Computed values

We ran HSE06 on r2SCAN geometries on an O atom (bonded to 3 In and 2 Zn; to 3 In and 1 Zn without the defect; 3.14 Å from the defect) at an O vacancy (charge +2; the missing O was bonded to 2 In and 2 Zn; nearest metals Zn at 1.8 Å, In at 2.6 Å, Zn at 2.6 Å, In at 2.7 Å and In at 3.4 Å) in amorphous In-Ga-Zn-O (In:Ga:Zn = 2:1:3) (remark: such values missed their lab check; a learned potential made the glass; includes a lasting rearrangement of the glass) and found that its ¹⁷O C_Q is -1.80 MHz. When an O atom (bonded to 2 Ga and 1 Zn; 2.84 Å from the defect) at interstitial H (charge -1; as a hydroxyl; nearest metals Ga at 2.4 Å, Zn at 2.5 Å, Zn at 2.5 Å, Ga at 2.8 Å and Ga at 3.0 Å) in a-GaZnO (Ga:Zn = 1:1) is calculated with LAK on r2SCAN geometries (remark: such values missed their lab check; a learned potential made the glass; metals trap two of the electrons), the ¹⁷O C_Q is 4.66 MHz. We ran HSE06 on r2SCAN geometries on an O atom (bonded to 3 Ga at 1.82 to 1.98 Å) (the higher in coupling of 2 such) in amorphous Ga-Zn oxide (Ga:Zn = 5:1) (defect-free, quenched sample 6) (remark: such values missed their lab check; a learned potential made the glass) and found that its ¹⁷O C_Q is 5.99 MHz. We ran LAK on r2SCAN geometries on an O atom (bonded to 1 In and 2 Ga; 3.69 Å from the defect) at interstitial H (charge -1; as a hydroxyl; nearest metals Ga at 2.3 Å, Ga at 2.8 Å, Ga at 2.8 Å, Ga at 2.8 Å and Ga at 3.2 Å) in a-InGaO (In:Ga = 1:5) (remark: such values missed their lab check; a learned potential made the glass; the structure isn't a minimum in HSE06; metals trap two of the electrons, and in HSE06 such forms are almost never as stable as charge +1) and found that its ¹⁷O C_Q is 4.46 MHz. We ran HSE06 on r2SCAN geometries on an O atom (bonded to 3 In; 3.49 Å from the defect) at interstitial H (charge -1; as H on metal; nearest metals In at 1.8 Å, In at 1.9 Å, Ga at 2.6 Å, Ga at 3.0 Å and Ga at 3.1 Å) in a-InGaO (In:Ga = 1:2) (remark: such values missed their lab check; a learned potential made the glass; usually not the lowest form at this charge; includes a lasting rearrangement of the glass) and found that its ¹⁷O C_Q is 3.04 MHz. We ran HSE06 on r2SCAN geometries on an O atom (bonded to 4 In; 3.23 Å from the defect) at interstitial H (charge -1; as a hydroxyl; nearest metals Zn at 2.4 Å, In at 2.6 Å, In at 2.7 Å, Zn at 2.8 Å and In at 2.9 Å) in a-InZnO (In:Zn = 2:1) (remark: such values missed their lab check; a learned potential made the glass; it may ionize in a larger cell; metals trap two of the electrons, and in HSE06 such forms are almost never as stable as charge +1; includes a lasting rearrangement of the glass) and found that its ¹⁷O C_Q is -2.76 MHz. When an O atom (bonded to 2 Ga and 1 Zn; 3.22 Å from the defect) at an O vacancy holding one H (charge +1; as H on metal; the missing O was bonded to 2 Ga and 1 Zn; nearest metals Ga at 1.8 Å, Zn at 2.1 Å, Ga at 2.7 Å, Ga at 3.6 Å and Ga at 3.6 Å) in amorphous Ga-Zn oxide (Ga:Zn = 2:1) is calculated with LAK on r2SCAN geometries (remark: such values missed their lab check; a learned potential made the glass), the ¹⁷O C_Q is 3.89 MHz. When an O atom (bonded to 4 In at 2.07 to 2.28 Å) in amorphous In-Ga oxide (In:Ga = 2:1) (defect-free, quenched sample 6) is calculated with r²SCAN (remark: such values missed their lab check; a learned potential made the glass), the ¹⁷O C_Q is -3.18 MHz and the asymmetry η_Q of the quadrupole coupling tensor is 0.70.